formula, case, functional, remark, result
"hydroxylated monoclinic HfO2(-111) surface (2.3 terminal OH/nm², 2.3 bridging OH/nm²)", "O atom (in C8H19HfO3; bonded to C and Hf, and to Hf of the surface) of the adsorbed product of the step O-Hf(OtBu)3* + H2O → O-Hf(OH)(OtBu)2* + tBuOH (earlier: Hf(OtBu)4 binds at O-H and loses OtBu as tBuOH), coverage 0.76 per nm²", r2SCAN ΔSCF on r2SCAN+rVV10 geometries, not checked against measurements; the product may have lower forms, core-level O 1s binding-energy shift (relative to O bonded to C and Hf in gaseous Hf(OtBu)4) 0.49 eV; initial-state part of the O 1s shift (relative to O bonded to C and Hf in gaseous Hf(OtBu)4) 1.56 eV; final-state (screening) part of the O 1s shift (relative to O bonded to C and Hf in gaseous Hf(OtBu)4) -1.07 eV
(110)Si/SiO2 structure, O atom (bonded to 1 Si at 1.60 Å and 1 Sb at 1.94 Å with an angle of 149°; bonded to the added Sb; 1.9 Å into the amorphous SiO2 from the interface) at a Si dangling bond (backed by two O and one Si) with Sb in place of the Si (charge 0; 1.7 Å into the amorphous SiO2 from the interface) in a stack, PBEsol ΔSCF on HSE06 geometries, atoms' shifts narrowly missed their lab check; one small model of the interface, O 1s core-level shift relative to the same atom in the defect-free structure -0.92 eV; contribution of initial-state effects to the oxygen 1s XPS shift compared with the same atom without the defect -0.36 eV; contribution of final-state screening to the oxygen 1s XPS shift compared with the same atom without the defect -0.56 eV
clean Cu(111) surface, "O atom (in ClO2W; bonded to W, and to Cu of the surface; one of 2 alike) of reacted WO2Cl2 (split into ClO2W (on Cu) and Cl (on Cu)), coverage 1.14 per nm²", RPBE ΔSCF on r2SCAN+rVV10 geometries, not checked against measurements; other products may be lower, O 1s binding energy shift relative to O bonded to W in gas-phase WO2Cl2 (work function of the adsorbate-free surface added) -3.13 eV
amorphous In-Ga-Zn-O (In:Ga:Zn = 2:3:1), "O atom (neighbours In at 2.07 Å (which has 5 O), In at 2.13 Å (6 O), In at 2.15 Å (6 O), In at 2.54 Å (4 O); 3.6 Å from the defect) at an O vacancy holding one H (charge -1; as H on metal; the missing O was bonded to 1 In and 2 Ga; nearest metals Ga at 1.7 Å, In at 1.8 Å, Ga at 2.1 Å, Ga at 3.0 Å and Ga at 3.5 Å)", r2SCAN ΔSCF, "not checked against measurements; a learned potential made the glass; the structure isn't a minimum in HSE06; metals trap two of the electrons, and in HSE06 such forms are almost never as stable as charge +1; includes a lasting rearrangement of the glass; without the cell's charged background, about 0.2 eV higher per unit of positive charge", O 1s binding energy relative to the average for oxygen in the defect-free film -0.61 eV
α-cristobalite SiO2(101) surface with 4.9 single silanol groups per nm², "O atom (in C4H10AlO3; bonded to H and O; donating an H bond to O) of the adsorbed product of the step O-AlEt2* + O3 → O-AlEt(CH2CH2-OOOH)* (earlier: AlEt3 monomer binds at O-H and loses Et as C2H6), coverage 0.61 per nm²", r2SCAN ΔSCF on r2SCAN+rVV10 geometries, "not checked against measurements; the product may have lower forms; less sure, as electrons probably drifted into a level that the hole pulls down", O 1s core-electron binding energy shift (ΔCEBE) relative to O bound to O in an isolated O3 molecule -2.81 eV; final-state contribution to the O 1s core-level shift relative to O bonded to O in gas-phase O3 -1.48 eV